First-principles data

rhombohedral Na2CdSnCl6 in R3, #146, S substituting for Cl (S_Cl) (site 1 of 2), substituted fraction x = 1/24 | r2SCAN | energy of substitution: 2.25 eV
tetragonal Ga2S2Se in I4_1md, #109 | PBEsol | E_form: -0.64 eV atom⁻¹
monoclinic TiCoNi2Si2 (100) surface in P2_1/m, #11, film 11.4 angstroms in thickness | mBEEF | electronic density of states near the Fermi level (within about 0.2 eV): 0.740 states/eV per atom
Nb4Mo in I4/m, (110) surface, 15.4 Å film | HSE12 | electronic density of states near the Fermi level (within about 0.2 eV): 0.775 states/eV per atom